formula	space group	observed	method	remark	formation enthalpy [eV/atom]
trigonal Al4 C4 Ti1	#164	-	RPBE	doubtful: it includes the strain energy of another functional's geometry	-0.27
TiCo2	P63/mmc	-	PET-OMat-S (machine-learned potential)	-	-0.31
trigonal Mo1 N1 Ti1	#156	-	SevenNet-l3i5 (machine-learned potential)	-	-0.86
alpha-Ga2O3	R-3c	Ga2O3 (β, C2/m): formation enthalpy = -260.3 kcal/mol, or -2.258 eV/atom (298 K)	DFT (PBEsol)	-	-1.93
Ca4PSbO	I4mm	-	DFT (PBEsol)	-	-1.70
orthorhombic Bi1 O6 Pb2 Ta1	#25	-	TPSS	doubtful: it includes the strain energy of another functional's geometry	-1.72
PbReS2Se2	P3m1	-	DFT-LDA	doubtful: it includes the strain energy of another functional's geometry	-0.01
Ga4PAs2Sb	Pmm2	-	vdW-DF	-	-0.32